## V-for-W substitution in amorphous WSi2, mean over sites
RPBE on r2SCAN geometries results
remark: not checked against measurements; a learned potential made the glass
substitution energy (against bulk V and bulk W): -0.70 eV

## reactant complex of the gas-phase protolysis MoCp2Cl2 + N2H4 → Mo(NH2NH)Cp2Cl + HCl, singlet
ωB97X-D3(BJ) results
H-Cl distance (bond that the reaction forms): 2.44 Å
H-Cl Mayer bond order (bond that the reaction forms): 0.09

## Ni at the Σ7(321)[-111] symmetric tilt GB in fcc Rh, substituting for Rh, 1.23 solute atoms per nm²
LDA + Landauer transport results
remark: the same calculation in r2SCAN missed its lab check on pure metals' clean boundaries; what a magnetic solute adds depends strongly on the functional; the functionals differ on the solute's moment; may not be converged; its magnetic state is unsure
specific resistance of one spin channel alone (spin up): 0.986 fΩ m²
specific resistance of one spin channel alone (spin down): 0.986 fΩ m²

## MoC (space group P-6m2), manganese interstitial migration
PBEsol on r2SCAN geometries results
remark: not checked against measurements
migration barrier (within the (001) plane): 1.33 eV
upper bound on the migration barrier (in all three dimensions): 3.37 eV
solution energy at the highest saddle (against bulk Mn): 7.13 eV

## amorphous In-Ga-O with In:Ga = 1:2, Ga atom (bonded to 4 O; 3.93 Å from the defect) at interstitial H (charge -1; as H on metal; nearest metals Ga at 1.8 Å, In at 2.0 Å, In at 2.1 Å, Ga at 3.0 Å and Ga at 3.6 Å)
LAK on r2SCAN geometries results
remark: such values missed their lab check; a learned potential made the glass; usually not the lowest form at this charge
quadrupole coupling C_Q of ⁷¹Ga: 22.7 MHz

## clean aluminum (111) surface, ordered monolayer of the phosphonic acid C10H6F17O3P (R-PO(OH)2 → RPO3H* + ½ H2, R = 1H,1H,2H,2H-perfluorodecyl), 2.42 molecules per nm², 1 per cell
r2SCAN+rVV10 on rev-vdW-DF2 geometries results
remark: this kind of calculation missed its lab check; such changes were mostly too negative; a thicker slab binds a little more weakly
change in work function on coating: -0.13 eV

## amorphous multicomponent oxide with In, Ga and Zn cations in a mole ratio of 1:3:2, O atom (neighbours Ga at 1.83 Å (which has 4 O), Ga at 1.88 Å (3 O), Zn at 2.00 Å (4 O); 3.03 Å from the defect) at an O vacancy holding one H (charge 0; as H on metal; the missing O was bonded to 1 In and 2 Ga; nearest metals Ga at 1.7 Å, In at 2.2 Å, Ga at 2.8 Å, Ga at 2.8 Å and Ga at 3.3 Å)
LAK on r2SCAN geometries results
remark: not checked against measurements; a learned potential made the glass; this form is never the stable one in HSE06
isotropic ¹⁷O hyperfine coupling: -72.5 MHz
principal ¹⁷O hyperfine value (smallest in size): -60.6 MHz
principal ¹⁷O hyperfine value (middle in size): -61.0 MHz
principal ¹⁷O hyperfine value (largest in size): -95.9 MHz

## tetragonal SrTiO3, magnesium–hydrogen complex (Mg_Ti–H_i), charge 0, spin 1/2, about C1 symmetry, nucleus: O with 2 Ti at 1.92 to 2.05 Å and 2 Sr at 2.66 to 2.69 Å, 2.55 Å from the atom with the most spin
r2SCAN on HSE06 geometries results
remark: this charge is never the stable one; some of the distortion may be the host's own
quadrupole coupling eQVzz/h of ¹⁷O: -2.51 MHz
net spin on the atom (in its Voronoi cell): 0.156 electrons

## 2H-WS2, carbon–vacancy complex (C_S–V_W), 2H polytype, at the measured lattice, charge 0, C1 symmetry, local vibrational mode: the 3rd highest of 6
PBEsol results
harmonic wavenumber: 481 cm-1

## wurtzite AlN (space group P6_3mc), magnesium–titanium complex (Mg_Al–Ti_Al), charge -1, spin 1/2, about Cs symmetry, nucleus: Al with 4 N at 1.85 to 1.89 Å, 3.03 Å from the atom with the most spin, mean of 2 alike
DD-PBE0 on HSE06 geometries results
remark: the isotropic part lacks core polarization
isotropic ²⁷Al hyperfine coupling a: 15.0 MHz
axial ²⁷Al hyperfine coupling b (A∥ = a + 2b): 0.77 MHz

## non-polar orthorhombic (Pbcn) HfO2 with La on 6.25% of the cation sites and compensating vacancies on 1.56% of the O sites, with the dopants filling adjacent cation planes in turn, normal to the polar phase's b axis, stress-free, Hf30La2O63 cell
HSE06 on r2SCAN+rVV10 geometries results
remark: not checked against measurements
calculated band gap (counting any defect levels): 5.20 eV

## beta-Ga2O3 (space group C2/m), nickel interstitial, charge +2, 2 unpaired electrons, no free-carrier scattering, 1e20 defects/cm³
r2SCAN + T-matrix and Boltzmann transport results
remark: this method missed its lab check on dopants that give free carriers; the defect's scattering is probably a little low; leaves out scattering by the defect's spin or reorientation; the longest shear waves are probably too slow
mean phonon-defect scattering rate from the force-constant change alone (1 THz): 0.79 ns⁻¹

## gaseous GaBr3(CO), name: tribromo(carbonyl)gallium
binary-encounter-Bethe (BEB) theory on Hartree-Fock orbitals with an ωB97M-V threshold results
remark: this method missed its lab check
peak total electron-impact ionization cross section: 16.2 Å²

## dissociation of adsorbed AlI3 into adsorbed AlI2 and I on PF3-precovered Al/Ir-terminated IrAl(110) (2.9 PF3/nm²), 1.02 nm² cell
harmonic transition-state theory on r2SCAN+rVV10//rev-vdW-DF2 results
remark: the same calculation in rev-vdW-DF2 missed its lab check on clean surfaces' barriers; an adsorbed state may be short-lived; the saddle has no imaginary mode on a rigid slab; the layer rearranges into a higher form than its reference, and a lower one may exist; may be too fast, as any rise to the separated fragments isn't counted
log10 of the forward rate constant in s⁻¹ (200 °C): 12.5
log10 of the forward rate constant in s⁻¹ (300 °C): 12.6
log10 of the forward rate constant in s⁻¹ (400 °C): 12.6

## the aqueous cleavage of the Al-N bond of Al(OH)2(H2O)-NHAl(OH)2(H2O) (a cluster model of AlN) by H2SO4, 3 further explicit waters, etchant at 1 mol/L, its parts already together, a path on which the metal first binds the new group
ωB97M-V/SMD//B3LYP-D4 results
remark: this method missed its lab check; includes the metal's uptake of water; the metal may hold too few waters; forms with a further bridge, which can be much lower, were left out
electronic energy of the reactant complex relative to the separated reactants: -165.0 kJ/mol
electronic energy of the first transition state relative to the separated reactants (Al-O forms): -132.3 kJ/mol
electronic energy of the second transition state relative to the separated reactants (Al-N breaks and H transfer): -92.2 kJ/mol
electronic energy of the product complex relative to the separated reactants: -221.6 kJ/mol

## bixbyite Y2O3, aluminum–germanium complex (Al_Y–Ge_Y), charge 0, spin 1/2, on the Y site with 6 O at a mean 2.28 Å and the Y site with 6 O at a mean 2.28 Å, about C1 symmetry, nucleus: O with 3 Y at 2.16 to 2.23 Å, 2.63 Å from the atom with the most spin
PBEsol on HSE06 geometries results
remark: this charge is never the stable one
isotropic ¹⁷O hyperfine coupling a: -34.8 MHz
axial ¹⁷O hyperfine coupling b (A∥ = a + 2b): -9.45 MHz
quadrupole coupling eQVzz/h of ¹⁷O: -2.04 MHz
net spin on the atom (in its Voronoi cell): 0.078 electrons